Calculated properties

Q: What does DFT-HSE06 give for K3VS4 (potassium vanadium sulfide) (space group I-43m, no. 217)?
A: The calculated Eg is 2.48 eV.

Task: estimate the DFT-r2SCAN result for the Zr-Fe-Pt compound ZrFe4Pt (space group F-43m, no. 216).
Answer: volumetric mass density 10.21 g/cm3, crystal binding energy relative to isolated atoms 5.29 eV/atom and total density of states (TDOS) at EF 0.929 per eV per atom

Task: estimate the r2SCAN+rVV10 result for CsLaTe4 (cesium lanthanum telluride) (space group P4/nbm, no. 125).
Answer: net spin moment 0.00 μB/atom

Task: estimate the r2SCAN+rVV10 result for Cs2MnF4 (cesium manganese fluoride) (space group I4/mmm, no. 139).
Answer: volumetric mass density 4.90 g/cm3, ΔE vs. competing phases -13 meV per atom and crystal binding energy relative to isolated atoms 4.25 eV/atom

Task: estimate the DFT-r2SCAN result for LiCd2AlS4 (space group I-4).
Answer: electronic dielectric permittivity εel (r2SCAN meta-GGA) 4.70

Q: What does r2SCAN+U give for Li2CoTcO4 (lithium cobalt technetium oxide) (space group P-1, no. 2)?
A: The net spin moment is 0.38 μB/atom.

Task: estimate the DFT-r2SCAN result for LuVB4 (lutetium vanadium boride) (space group Cmmm, no. 65).
Answer: E_form -0.80 eV/atom

Q: What does r2SCAN+U give for FeScIrO6 (iron scandium iridium oxide) (space group P312, no. 149)?
A: The calculated lowest direct bandgap is 0.38 eV.